Simulation summary

r2SCAN meta-GGA run on CoSi₂ (space group Fm3̄m), dissolved K, element-rich limits at μi = μi(pure element) or where a vacancy formation energy reaches zero, other compounds neglected (remark: this method missed its lab check; this route is in doubt) finished: equilibrium activation energy of diffusion by Si vacancies, from its most stable site (Co-rich) = 1.25 eV, equilibrium activation energy of diffusion by Si vacancies, from its most stable site (Si-rich) = 2.83 eV
PBEsol on r²SCAN geometries run on NiSi (space group Pnma), dissolved Ir, element-rich limits at μi = μi(pure element) or where a vacancy formation energy reaches zero, other compounds neglected (remark: the same calculation in r2SCAN missed its lab check; this route is in doubt) finished: equilibrium activation energy of diffusion by Si vacancies, from its most stable site (Ni-rich) = 3.01 eV, equilibrium activation energy of diffusion by Si vacancies, from its most stable site (Si-rich) = 6.55 eV
optB86b-vdW on r²SCAN geometries run on Si₂Ta (space group P6₂22), dissolved Pd, element-rich limits at μi = μi(pure element) or where a vacancy formation energy reaches zero, other compounds neglected (remark: the same calculation in r2SCAN missed its lab check) finished: equilibrium activation energy of diffusion by Si vacancies, from its most stable site (Ta-rich) = 2.02 eV, equilibrium activation energy of diffusion by Si vacancies, from its most stable site (Si-rich) = 2.81 eV